{"formula": "intermetallic Rh5Pt2", "sg": "I4/mmm", "xc": "SevenNet-0 (machine-learned potential)", "heat of formation [eV atom⁻¹]": 0.01}
{"formula": "intermetallic NbRu2NiAl2(010)", "sg": "Amm2", "case": "6.3 Å film", "xc": "HSE", "remark": "doubtful: it includes the strain energy of another functional's geometry", "specific surface energy [J/m^2]": 2.27}